First-principles data

According to LAK on r²SCAN geometries, a Zn atom (neighbours O at 1.95, 2.10 and 2.16 Å; nearest metal Ga at 2.85 Å; 3.02 Å from the defect) with the most spin in its sphere at an O vacancy holding one H (charge 0; as H on metal; the missing O was bonded to 1 Ga and 3 Zn; nearest metals Ga at 1.8 Å, Zn at 2.1 Å, Zn at 2.2 Å, Zn at 3.0 Å and Ga at 3.3 Å) in amorphous ternary oxide containing gallium and zinc in a mole ratio of 1 to 2 (remark: a learned potential made the glass; this form is never the stable one in HSE06) has a Ns↑ − Ns↓ in the atom's PAW sphere of 0.156 electrons, an atomic p spin population (PAW sphere) of 0.077 electrons and a d-projected spin population within the atomic PAW sphere of -0.015 electrons.
According to LAK on r²SCAN geometries, an O atom (neighbours In at 2.11 Å (which has 4 O), In at 2.14 Å (4 O), In at 2.20 Å (5 O), In at 2.32 Å (6 O); 3.58 Å from the defect) at an O vacancy holding one H (charge 0; as H on metal; the missing O was bonded to 2 In and 1 Zn; nearest metals In at 1.8 Å, In at 1.9 Å, Zn at 2.2 Å, Zn at 2.5 Å and In at 3.5 Å) in low-density amorphous structure of InGaZnO₄ at 5.24 grams per cubic centimetre (remark: a learned potential made the glass; this form is never the stable one in HSE06) has a Ns↑ − Ns↓ in the atom's PAW sphere of 0.004 electrons and an atomic p spin population (PAW sphere) of 0.042 electrons.
According to DFT (r2SCAN), an O atom (neighbours Ga at 1.93 Å (which has 4 O), Ga at 1.94 Å (4 O), Ga at 2.13 Å (4 O), Ga at 2.16 Å (4 O); 1.75 Å from the defect) at an O vacancy (charge +1; the missing O was bonded to 2 Ga and 2 Zn; nearest metals Ga at 2.0 Å, Ga at 2.1 Å, Zn at 2.5 Å, Zn at 2.7 Å and Ga at 3.1 Å) in amorphous Ga-Zn oxide (Ga:Zn = 5:1) (remark: a learned potential made the glass; this form is never the stable one in HSE06) has a Ns↑ − Ns↓ in the atom's PAW sphere of 0.024 electrons and an atomic p spin population (PAW sphere) of 0.046 electrons.
According to DFT (r2SCAN), a Zn atom (neighbours O at 2.06, 2.06, 2.07, 2.11 and 2.12 Å; H at 2.13 Å; nearest metal Zn at 2.77 Å; 2.13 Å from the defect) at interstitial H (charge 0; as H on metal; nearest metals Zn at 1.7 Å, Zn at 2.1 Å, Zn at 2.8 Å, Zn at 3.0 Å and Zn at 3.1 Å) in amorphous ternary oxide containing indium and zinc in a mole ratio of 1 to 3 (remark: a learned potential made the glass; the structure isn't a minimum in HSE06; this form is never the stable one in HSE06) has a Ns↑ − Ns↓ in the atom's PAW sphere of -0.004 electrons, an atomic p spin population (PAW sphere) of -0.002 electrons and a d-projected spin population within the atomic PAW sphere of 0.014 electrons.
At the DFT (r2SCAN) level, a Ga atom (neighbours O at 1.91, 1.92 and 1.93 Å; H at 1.73 Å; nearest metal Zn at 2.61 Å; 1.73 Å from the defect) with the most spin in its sphere at an O vacancy holding one H (charge 0; as H on metal; the missing O was bonded to 2 Ga and 1 Zn; nearest metals Ga at 1.8 Å, Zn at 2.0 Å, Ga at 2.4 Å, Zn at 2.5 Å and Zn at 3.1 Å) in amorphous In-Ga-Zn-O (In:Ga:Zn = 1:3:6) (remark: a learned potential made the glass; it may ionize in a larger cell; this form is never the stable one in HSE06) shows a Ns↑ − Ns↓ in the atom's PAW sphere of 0.053 electrons, an atomic p spin population (PAW sphere) of 0.076 electrons and a d-projected spin population within the atomic PAW sphere of 0.016 electrons.
At the HSE06 on r²SCAN geometries level, a Ga atom (neighbours O at 1.83, 1.88 and 1.90 Å; H at 1.61 Å; nearest metal Zn at 2.86 Å; 1.61 Å from the defect) at an O vacancy holding one H (charge 0; as H on metal; the missing O was bonded to 2 Ga and 2 Zn; nearest metals Ga at 1.8 Å, Ga at 1.8 Å, Zn at 2.3 Å, Zn at 2.3 Å and Zn at 3.5 Å) in amorphous ternary oxide containing gallium and zinc in a mole ratio of 1 to 1 (remark: a learned potential made the glass; this form is never the stable one in HSE06) shows a Ns↑ − Ns↓ in the atom's PAW sphere of -0.001 electrons, an atomic p spin population (PAW sphere) of 0.008 electrons and a d-projected spin population within the atomic PAW sphere of 0.005 electrons.
According to LAK on r²SCAN geometries, an O atom (neighbours Ga at 1.84 Å (which has 5 O), Zn at 1.93 Å (4 O), In at 2.12 Å (6 O); 2.38 Å from the defect) at interstitial H (charge 0; as H on metal; nearest metals Zn at 1.7 Å, Zn at 1.9 Å, In at 2.7 Å, Ga at 3.1 Å and In at 3.3 Å) in amorphous In-Ga-Zn-O (In:Ga:Zn = 3:1:2) (remark: a learned potential made the glass; the structure isn't a minimum in HSE06; this form is never the stable one in HSE06) has a Ns↑ − Ns↓ in the atom's PAW sphere of 0.003 electrons and an atomic p spin population (PAW sphere) of 0.101 electrons.
At the LAK on r²SCAN geometries level, an O atom (neighbours Zn at 1.99 Å (which has 4 O), In at 2.09 Å (4 O), In at 2.19 Å (5 O), Zn at 2.24 Å (5 O); 2.83 Å from the defect) at an O vacancy (charge +1; the missing O was bonded to 2 In, 1 Ga and 1 Zn; nearest metals Ga at 1.8 Å, In at 2.0 Å, Zn at 2.4 Å, In at 2.7 Å and In at 3.6 Å) in amorphous In-Ga-Zn-O (In:Ga:Zn = 5:1:6) (remark: a learned potential made the glass; this form is never the stable one in HSE06) shows a Ns↑ − Ns↓ in the atom's PAW sphere of 0.003 electrons and an atomic p spin population (PAW sphere) of 0.055 electrons.
According to LAK on r²SCAN geometries, an O atom (neighbours Ga at 1.90 Å (which has 4 O), Zn at 2.03 Å (4 O), Ga at 2.03 Å (5 O), In at 2.19 Å (5 O); 2.37 Å from the defect) at an O vacancy (charge +1; the missing O was bonded to 1 In and 2 Ga; nearest metals Ga at 1.8 Å, In at 2.1 Å, Ga at 2.6 Å, Ga at 3.4 Å and Ga at 3.7 Å) in amorphous In-Ga-Zn-O (In:Ga:Zn = 2:3:1) (remark: a learned potential made the glass; this form is never the stable one in HSE06) has a Ns↑ − Ns↓ in the atom's PAW sphere of 0.009 electrons and an atomic p spin population (PAW sphere) of 0.042 electrons.
At the LAK on r²SCAN geometries level, a Ga atom (neighbours O at 1.78, 1.85 and 1.85 Å; nearest metal In at 3.01 Å; 1.67 Å from the defect) at an O vacancy (charge +1; the missing O was bonded to 1 In, 1 Ga and 1 Zn; nearest metals Ga at 1.7 Å, In at 2.0 Å, Zn at 2.5 Å, Ga at 3.2 Å and Ga at 3.5 Å) in amorphous In-Ga-Zn oxide (In:Ga:Zn = 1:4:1) (remark: a learned potential made the glass; this form is never the stable one in HSE06) shows a Ns↑ − Ns↓ in the atom's PAW sphere of 0.040 electrons, an atomic p spin population (PAW sphere) of 0.067 electrons and a d-projected spin population within the atomic PAW sphere of 0.016 electrons.
At the LAK on r²SCAN geometries level, an O atom (neighbours Zn at 1.95 Å (which has 4 O), Zn at 1.98 Å (5 O), In at 2.16 Å (6 O), Zn at 2.17 Å (5 O); H at 2.28 Å; 2.28 Å from the defect) at interstitial H (charge 0; as H on metal; nearest metals Zn at 1.7 Å, Zn at 2.3 Å, In at 2.7 Å, Ga at 2.7 Å and Zn at 3.0 Å) in amorphous In-Ga-Zn-O (In:Ga:Zn = 1:1:2) (remark: a learned potential made the glass; this form is never the stable one in HSE06) shows a Ns↑ − Ns↓ in the atom's PAW sphere of 0.006 electrons and an atomic p spin population (PAW sphere) of 0.162 electrons.
At the DFT (r2SCAN) level, an O atom (neighbours Zn at 1.91 Å (which has 4 O), Zn at 2.06 Å (4 O), In at 2.10 Å (5 O), In at 2.27 Å (6 O); H at 2.20 Å; 2.2 Å from the defect) at interstitial H (charge 0; as H on metal; nearest metals Zn at 1.6 Å, Zn at 1.9 Å, In at 2.4 Å, Zn at 3.1 Å and Zn at 3.2 Å) in amorphous ternary oxide containing indium and zinc in a mole ratio of 1 to 1 (remark: a learned potential made the glass; the structure isn't a minimum in HSE06; this form is never the stable one in HSE06) shows a Ns↑ − Ns↓ in the atom's PAW sphere of 0.003 electrons and an atomic p spin population (PAW sphere) of 0.109 electrons.